First-principles data

| Crystal | Symmetry | System | Method | Remark | Result |
|---|---|---|---|---|---|
| ordered In0.25Al0.75P | P-43m | substitutional beryllium impurity at the indium site (Be_In), ordered phase of the alloy | r2SCAN with HSE06 band edges + a hydrogenic model with r2SCAN's band mass | the host's gap may be too narrow; this method missed its lab check | transition level above valence band (0/-1) 0.14 eV; transition level below conduction band (0/-1) 2.26 eV |
| molybdenum diffusion along the (20-21)[1-210] symmetric tilt grain boundary in hexagonal close-packed ruthenium | - | - | RPBE | the same calculation in r2SCAN missed its lab check | migration barrier of the pair of substitutional Mo and a vacancy on Ru sites (along [1-210]) 1.21 eV; migration barrier of the pair of substitutional Mo and a vacancy on Ru sites (along [10-1-4]) 2.40 eV |
| low-cristobalite SiO2(101) carrying 4.9 single (Q³) SiOH groups per 100 Å² | - | reaction O-H* + ZnMe2 → O-ZnMe* + CH4 (first ligand exchange), in-plane supercell area of 1.63 nm² | transition-state theory on HSE06-D3(BJ)//r2SCAN+rVV10 with a CCSD(T) cluster correction | r2SCAN+rVV10 missed its lab check on barriers | log10 of the rate constant of crossing the barrier in s⁻¹ (from the adsorbed state, 300 °C) 7.4; log10 of the rate constant of crossing the barrier in s⁻¹ (from the adsorbed state, 400 °C) 8.1 |
| α-Al2O3 | R-3c | interstitial Rh, charge +1, spin 1, about S6 symmetry, nucleus: Al with 6 O at 1.82 to 2.09 Å and 1 Rh at 2.24 Å, 2.24 Å from the atom with the most spin, mean of 2 alike | DD-PBE0 on HSE06 geometries | - | quadrupole coupling eQVzz/h of ²⁷Al -5.38 MHz; net spin on the atom (in its Voronoi cell) -0.013 electrons |
| transition state of the gas-phase ligand exchange Ru(CH3)Cp(CO)2 + Al(CH3)3 → Ru(CH3)2(CO)2 + Al(CH3)2Cp | - | S = 0 pathway, step 1 of 2 | ωB97X-D3(BJ) | - | Al-C distance (bond that the reaction forms) 2.45 Å; Al-C Mayer bond order (bond that the reaction forms) 0.30 |
| bond cleavage in Si3H8* yielding SiH3SiHSiH3* and H* on the Co/Si-terminated (100) facet of CoSi decorated with Si adatoms at 13.7 nm⁻² | - | in-plane cell area 1.17 nm² | rev-vdW-DF2 | - | Si-H distance in the transition state (breaking bond) 1.69 Å; magnitude of the transition state's imaginary frequency (rigid slab) 263 cm-1; net Bader charge on the adsorbate in the transition state -0.27 e; zero-point correction to the forward barrier -0.08 eV |
| GaAs | - | arsenic on the gallium site next to a substitutional oxygen impurity at the arsenic site (As_Ga–O_As), charge 0, spin 1/2, about C3v symmetry, nucleus: As with 3 As at 2.49 Å, part of the defect and with the most spin | DD-PBE0 on HSE06 geometries | this charge is never the stable one; the cell is far too small for this state; the isotropic part lacks core polarization | isotropic ⁷⁵As hyperfine coupling a 553 MHz; axial ⁷⁵As hyperfine coupling b (A∥ = a + 2b) 15.3 MHz |
| amorphous ternary oxide containing indium and zinc in a mole ratio of 1 to 1 | - | Zn atom (bonded to 4 O; 2.82 Å from the defect) at an O vacancy holding one H (charge -1; as H on metal; the missing O was bonded to 3 In; nearest metals In at 2.1 Å, In at 2.2 Å, In at 2.3 Å, Zn at 3.1 Å and Zn at 3.2 Å) | LAK on r2SCAN geometries | such values missed their lab check; a learned potential made the glass; it may ionize in a larger cell; metals trap two of the electrons, and in HSE06 such forms are almost never as stable as charge +1 | quadrupole coupling C_Q of ⁶⁷Zn 22.2 MHz |
| Hf0.5Zr0.5O2 in the tetragonal P42/nmc structure with Tb replacing 18.8% of the cations, charge-balanced by vacancies on 4.69% of the O sites | - | unstressed, disorder represented by a single Hf13Zr13Tb6O61 quasirandom cell | r²SCAN | not checked against measurements; the tetragonal cell is distorted, and is tetragonal only on average; nearer to cubic than to tetragonal; 4f levels left out | computed band gap (counting any defect levels) 4.41 eV |
| RuSi | Pm-3m | in shear on (110) along [001], other stresses relaxed | r²SCAN | past the first instability in r2SCAN | lowest phonon frequency (over a small supercell's wavevectors without the translations, negative if imaginary, at 14% shear strain) -2.34 THz; lowest phonon frequency (over a small supercell's wavevectors without the translations, negative if imaginary, at 24.5% shear strain) -4.61 THz |
| N on O's site with added H near the interface of amorphous SiO2 on β-Ga2O3(-201) | - | 3.1 Å into the β-Ga2O3 from interface 1 | HSE | one site in one model; shallow levels aren't counted; the passivant doesn't stay bonded at the defect | stable charge with the Fermi level at the VBM of β-Ga2O3 2 e; stable charge with the Fermi level at the CBM of β-Ga2O3 0.00 e |
| bare (101) surface of anatase TiO2 | - | intact adsorbed CoCp(CO)2, surface coverage 0.86 nm⁻² | r2SCAN on r2SCAN+rVV10 geometries | - | shift of the vacuum level by the adsorbate (relative to the adsorbate-free surface) -0.83 eV |